Q: What does RPBE//r2SCAN+rVV10 give for the reaction In(CH3)3(g) → In(CH3)2* + CH3* (dissociative adsorption) at two bonded surface atoms (bare Si and bare Si) on otherwise hydrogen-terminated Si(110) surface (1.25 nm² cell) (remark: not checked against measurements)?
A: The adsorption energy before reaction, E(adsorbed) − E(separated) is 0.06 eV and the reaction energy ΔE, separated reactants → product is -2.04 eV.

Q: What does HSE06 on r2SCAN geometries give for an O atom (bonded to 3 In; 3.93 Å from the defect) at interstitial H (charge -1; as H on metal; nearest metals Ga at 1.8 Å, In at 1.9 Å, Ga at 2.8 Å, In at 3.1 Å and In at 3.3 Å) in a-InGaZnO (In:Ga:Zn = 2:2:1) (remark: such values missed their lab check; a learned potential made the glass; usually not the lowest form at this charge)?
A: The electric quadrupole coupling constant C_Q of the O-17 nucleus is 5.59 MHz.